Simulation summary

At the r2SCAN level, a (110)-oriented surface of Cr3Ga in Pm-3n (terminated by 2 Ga over 2 Cr) shows a work function of 4.53 eV. At the r2SCAN level, P_{Si}-H_{i} in 4H-CSi in P63mc shows a binding energy (positive if they attract) (P_Si(+1) + H_i(+1) → P_Si–H_i(+2)) of -0.38 eV and a binding energy (positive if they attract) (P_Si(+1) + H_i(-1) → P_Si–H_i(0)) of 0.44 eV. According to r2SCAN, the (10-10) surface of ReBe2 in P63/mmc (ending in half a plane of Be over 2 Be and Re2Be) has a tensile surface stress averaged over directions of 2.2 N/m. According to r2SCAN, the (001) surface of α-FeP4 in P21/c (ending in 2 P over Fe, from the bulk band edges) has an ionization potential of 5.31 eV.